Simulation summary

rhombohedral Ga5AlAs6 (space group R3) ((0001) in-plane biaxial strain of +1.2%) was studied in GGA-PBEsol, where its average volume per atom equals 23 A^3/atom.